## dissociation of adsorbed CH$_{3}$CH$_{2}$I into C$_{2}$H$_{5}$* and I* on Rh(111) bearing 1.3 hexafluoroacetylacetonate per nm², 1.57 nm² cell, hfac: hexafluoroacetylacetonate
harmonic transition-state theory on r2SCAN+rVV10//rev-vdW-DF2 results
remark: the same calculation in rev-vdW-DF2 missed its lab check on clean surfaces' barriers; any barrier to entering the layer is left out; the slab's lower magnetic state isn't used; further bonds break past the saddle
log10 of the reaction probability per collision from the gas (300 °C, if the layer doesn't block it): 0.0

## amorphous Ga-Zn mixed oxide with a molar Ga-to-Zn ratio of 1:5, hydroxyl's H at interstitial H (charge -1; with two electrons trapped on metals)
HSE06 on r2SCAN geometries results
remark: such values missed their lab check, which had only other elements; a learned potential made the glass; some sites may ionize in a larger cell; most sites include a lasting rearrangement of the glass; most sites are probably less stable than at charge +1
size of the quadrupole coupling C_Q of ²H (mean over 30 sites): 0.244 MHz
size of the quadrupole coupling C_Q of ²H (lowest of 30 sites): 0.155 MHz
size of the quadrupole coupling C_Q of ²H (highest of 30 sites): 0.310 MHz
scatter (1σ) of the size of the quadrupole coupling C_Q of ²H (over 30 sites): 0.043 MHz
size of the quadrupole coupling C_Q of ²H (mean over the 5 sites where its O is bonded to 1 Ga and 1 Zn): 0.242 MHz
size of the quadrupole coupling C_Q of ²H (mean over the 3 sites where its O is bonded to 1 Ga and 2 Zn): 0.231 MHz

## OH adsorbed on GaN(10-10) with one NH$_{2}$ on each top Ga and one H on each top N, molecular adsorbate, areal density 1.01 nm⁻²
rev-vdW-DF2//r2SCAN+rVV10 results
remark: not checked against measurements; at best metastable, as a reacted form is lower in r2SCAN+rVV10
adsorption energy (negative if bound): -1.14 eV

## amorphous In-Ga mixed oxide with a molar In-to-Ga ratio of 1:5, Ga atom (bonded to 4 O; 3.90 Å from the defect) at interstitial H (charge -1; as a hydroxyl; nearest metals Ga at 2.6 Å, Ga at 2.6 Å, Ga at 2.8 Å, Ga at 2.8 Å and In at 3.0 Å)
r²SCAN results
remark: such values missed their lab check; a learned potential made the glass; the structure isn't a minimum in HSE06; metals trap two of the electrons, and in HSE06 such forms are almost never as stable as charge +1; includes a lasting rearrangement of the glass; the sign means little, as η is near 1
quadrupole coupling C_Q of ⁷¹Ga: 18.5 MHz
field-gradient asymmetry η: 0.96

## HfO$_{4}$Si in I4$_{1}$/amd, Si-site B paired with O-site F (B$_\text{Si}$–F$_\text{O}$), charge +1, spin 1/2, about Cs symmetry, nucleus: Si with 4 O at 1.62 to 1.63 Å, 3.2 Å from the atom with the most spin
r2SCAN on HSE06 geometries results
remark: the isotropic part lacks core polarization
isotropic ²⁹Si hyperfine coupling a: 2.61 MHz
axial ²⁹Si hyperfine coupling b (A∥ = a + 2b): -0.28 MHz

## B$_{2}$Ti in P6/mmm, Ga$_\text{i}$ migration
optB86b-vdW on r2SCAN geometries results
remark: not checked against measurements; may not be converged with the cell's size
solution energy at the highest saddle (against bulk Ga): 11.92 eV

## the reaction RuF5* → RuF4* + F* on Ru(0001) precovered with 5.9 CH3 per nm², 1.02 nm² cell
rev-vdW-DF2 results
remark: this method missed its lab check on clean surfaces' barriers
activation barrier from the adsorbed reactant: 0.71 eV
energy of the transition state relative to the gas-phase reactant: -3.62 eV
energy of the transition state less that on the clean surface, both relative to the gas: 0.52 eV

## ordered Mg$_{0.25}$Zn$_{0.75}$Se in P-43m, As in an interstitial position (As$_\text{i}$), alloy with an ordered atomic arrangement
r2SCAN with HSE06 band edges results
remark: a lower state may be missing; a further charge may be stable
lowest stable charge: -1 e

## gaseous EtSH, name: ethanethiol
binary-encounter-Bethe (BEB) theory on G0W0 levels//ωB97X-D3(BJ) results
remark: this method missed its lab check
peak total electron-impact ionization cross section: 10.3 Å²

## La-for-Al substitution at the (10-10) 180° domain wall of wurtzite-structure AlN, zigzag inversion domain boundary (IDB*), charge state q = 0, one defect per 185 Å² of wall, planar wall motion
HSE06 on r2SCAN+rVV10 geometries results
remark: not checked against measurements; the path didn't fully converge
barrier for the wall to step through the defect (easier direction): 5.914 eV
barrier for the wall to step through the defect (harder direction): 6.032 eV
highest overall climb for the wall to pass the defect (easier direction): 6.056 eV
highest overall climb for the wall to pass the defect (harder direction): 6.120 eV

## amorphous In-Zn mixed oxide with a molar In-to-Zn ratio of 5:1, O atom (neighbours In at 2.18 Å (which has 6 O), In at 2.25 Å (6 O), In at 2.25 Å (7 O), In at 2.28 Å (6 O)), pristine, quenched model 6, 1 eV broadening, energies calibrated against the measured ZnO peak
LAK with a full core hole on r2SCAN geometries results
remark: such values missed their lab check; a learned potential made the glass
onset of the O K-edge absorption (where the cross-section reaches 0.25 Mb): 531.41 eV
centroid of the O K-edge absorption (over 528 to 548 eV): 538.37 eV
peak energy of the O K-edge absorption (1st of 3 peaks): 533.0 eV
peak energy of the O K-edge absorption (2nd of 3 peaks): 538.4 eV
peak energy of the O K-edge absorption (3rd of 3 peaks): 543.4 eV

## HfO2 in Pca21, C on O's site next to Sr on Hf's site, charge -1, at a 3-fold site of O, C1 symmetry, local vibrational mode: the highest of 2, mainly a stretch of O-C
r²SCAN results
remark: its lab check passed, but had no case like this
isotope shift of the harmonic wavenumber (¹³C in place of ¹²C at the defect's C): -22.0 cm-1
isotope shift of the harmonic wavenumber (¹⁸O in place of ¹⁶O at an O 1.47 Å from the defect's C): -14.9 cm-1

## 4H-CSi, Si-site B paired with C-site Cl (B$_\text{Si}$–Cl$_\text{C}$), 4H polytype, charge -1, spin 1/2, on the hexagonal site of C and the quasi-cubic site of Si, about C1 symmetry, nucleus: Si with 4 C at 1.88 to 1.90 Å, 2.67 Å from the atom with the most spin
r2SCAN on HSE06 geometries results
remark: the isotropic part lacks core polarization
isotropic ²⁹Si hyperfine coupling a: -8.16 MHz
axial ²⁹Si hyperfine coupling b (A∥ = a + 2b): -1.50 MHz

## CdTe (F-43m) with I on 3.12% of the Te sites (4.5×10²⁰ cm⁻³), periodic array of neutral dopants, at the undoped r2SCAN+rVV10 lattice, no spin-orbit coupling
HSE06 on r2SCAN geometries results
remark: not checked against measurements
Fermi level above the conduction band edge (undoped host with as many electrons in rigid bands): 1.035 eV
density of states at the Fermi level (undoped host with as many electrons in rigid bands): 1.6e+21 per eV per cm³

## Si$_{0.5}$Ge$_{0.5}$(100) with dimer Si sites terminated by OH and dimer Ge sites by H, in a side-to-side alternating pattern along the row, reaction O-H* + Ti(NMe2)4 → O-Ti(NMe2)3* + HNMe2 (first ligand exchange), 1.22 nm² simulation cell
rev-vdW-DF2//r2SCAN+rVV10 results
remark: r2SCAN+rVV10 missed its lab check on barriers; one random arrangement of the alloy
activation barrier (from the adsorbed state): 0.02 eV
transition-state energy (relative to the separated reactants): -0.85 eV
reverse barrier (from the adsorbed products): 0.76 eV
overall barrier (largest rise from any state to a later one, desorption included): 0.23 eV

## adsorbed cyclo[CH(SiH$_{3}$)CHCHCHCH] on Si-terminated ZrSi$_{2}$(021) (lattice setting c < a < b)
r2SCAN+rVV10//rev-vdW-DF2 results
remark: the same calculation in rev-vdW-DF2 missed its lab check on binding energies
harmonic free energy of adsorption at 10 Pa (200 °C): -0.17 eV
harmonic free energy of adsorption at 10 Pa (300 °C): 0.11 eV
harmonic free energy of adsorption at 10 Pa (400 °C): 0.39 eV

## AlSb (F-43m) with a substitutional silicon concentration of 1.1×10²¹ cm⁻³ (6.25% of the antimony sublattice), periodically arranged neutral impurities, cell dimensions from r2SCAN+rVV10 for the undoped crystal, no spin-orbit interaction
r²SCAN results
remark: not checked against measurements
band velocity relative to the undoped band's (corrected for the array's band folding, at the Fermi surface): 0.99
spectral weight kept by the unfolded band (at the Fermi surface): 97 %
share of the band on Si (at the Fermi surface): 4.7 %
share of the band on the replaced atom before doping (at the Fermi surface): 5.4 %

## SiF$_{3}$-Si(SiH$_{3}$)$_{2}$GeH$_{3}$/HF$_{2}$⁻ etch reaction (SiGe cluster model, Si-Si bond breaking, aqueous), explicit solvation by 3 further H2O, 1 mol dm⁻³ etchant, by an associative mechanism
r2SCAN-D4/SMD//B3LYP-D4 results
remark: this method missed its lab check; the change with temperature is unreliable
log10 of the Eyring rate per bond in s⁻¹ (80 °C, 1 mol/L of etchant): 8.1

## bare monoclinic-phase ZrO$_{2}$ (-111) substrate, N atom (bonded to 2 C and Zr; one of 2 alike) of intact adsorbed Zr(NEtMe)4, 0.75 nm⁻² coverage
PBEsol ΔSCF on r2SCAN+rVV10 geometries results
remark: not checked against measurements
core-level N 1s binding-energy shift (relative to N bonded to 2 C and Zr in gaseous Zr(NEtMe)4): -0.46 eV

## a free-standing (100) film of 6 cation layers cut from polar orthorhombic (Pca21) ZrO2, polar axis c, 1×2 cell, bare, doped with 1 Sn for Zr per 51 Å² cell, dopants in the middle layers
r2SCAN+rVV10 results
remark: not checked against measurements; the doped film is only metastable
mean effective coordination number of Sn: 5.7
mean bond length of Sn: 2.064 Å
mean Bader charge of Sn: 2.56 e
mean change in the bond vectors far from the dopants: 0.03 Å

## bare rutile TiO$_{2}$(110), ordered monolayer of the thiol C12H23F3S (R-SH → RS* + H*, R = 12,12,12-trifluorododecyl, H* on a surface anion), packing density 3.92 molecules/nm², 3 per supercell
rev-vdW-DF2 results
remark: this kind of calculation missed its lab check; sensitive to the slab's thickness; such changes were mostly too negative; not every molecule is bonded to the surface; protons moved, so the layer isn't quite the equation's product
change in work function on coating (the step in the vacuum level, with no band bending): 1.26 eV

## the reaction CCHCH2O* → CH2CHC* + O* on Pt(111)
RPBE//rev-vdW-DF2 results
remark: not checked against measurements
reaction energy (each species adsorbed separately): 0.06 eV

## bare W(110), C atom (bonded to 3 C and Ru) of intact adsorbed (2,4-dimethylpentadienyl)(ethylcyclopentadienyl)ruthenium, coverage 0.88 per nm²
r2SCAN ΔSCF on r2SCAN+rVV10 geometries results
remark: not checked against measurements; partly dissociated, with a bond stretched by over 18%; a charge-transfer final state, so the main line may lie higher
core-level C 1s binding-energy shift (relative to C bonded to 3 C and Ru in gaseous Ru(EtCp)(dmpd), 1.42, 1.43, 1.50 and 2.23 Å from its heavy neighbours, after adding the adsorbate-free surface's work function): -0.36 eV
final-state (screening) part of the C 1s shift (relative to C bonded to 3 C and Ru in gaseous Ru(EtCp)(dmpd), 1.42, 1.43, 1.50 and 2.23 Å from its heavy neighbours, after adding the adsorbate-free surface's work function): -2.20 eV

## gaseous Co(OH), name: hydroxocobalt
binary-encounter-Bethe (BEB) theory on Hartree-Fock orbitals with an ωB97M-V threshold results
remark: not checked against measurements; its ionization threshold is unsure; spin-contaminated
electron-impact ionization rate coefficient (Maxwellian electrons, kT = 2 eV): 4e-16 m³/s